First-principles data

EuLaO7Zr2 (Imma) was studied in r2SCAN, where its conduction-band effective mass along b equals 12 m₀ and its electron effective mass along [100] equals 46 m₀.
Within r2SCAN, Sc3As2Te (P63/mmc) is found to have a n(Sc 3d) per atom summed over filled states of 1.8, a band center ε_3d − E_F of occupied Sc states of -2.92 eV, a n(As 4s) per atom summed over filled states of 1.6, a band center ε_4s − E_F of occupied As states of -11.33 eV, a n(As 4p) per atom summed over filled states of 4.1 and a band center ε_4p − E_F of occupied As states of -3.25 eV.
Br12Ca5Pb (C2/m) was studied in r²SCAN+rVV10, where its calculated E_g (with SOC) equals 3.60 eV.
Within r2SCAN, SbSc2Se (P-6m2) is found to have a bulk modulus B of 75 GPa.
Within r2SCAN, Sc2AuS (Cmcm) is found to have a volume-normalised absorption cross-section of a small spherical particle in water over 400–700 nm of 27 μm²/μm³ and a volume-normalised absorption cross-section of a small spherical particle in water over 700–1350 nm of 8.3 μm²/μm³.
Au4CaIn2Sr (R-3m) was studied in r2SCAN, where its N(E_F) equals 0.40 per eV per atom.
Within r²SCAN+U shifted to the HSE06 gap, orthorhombic FeGdO3 is found to have a refractive index extrapolated to infinite wavelength of 2.23, a high-frequency dielectric constant of 4.95, a RI at 589 nm of 2.31, a zero-frequency electronic birefringence Δn(0) of 0.038, a birefringence (λ = 589 nm) of 0.045 and an Abbe value of 19.
Ge3La2Ni4Rh (P-4m2) was studied in r2SCAN, where its principal component of the electric field gradient at the lanthanum site equals -1.56 ×10²¹ V/m², its EFG asymmetry (La) equals 0.79, its abs(C_Q) for La equals 7.78 MHz, its highest ν_NQR(La) equals 1.56 MHz, its principal component of the electric field gradient at the rhodium site equals 1.31 ×10²¹ V/m² and its EFG asymmetry (Rh) equals 0.00.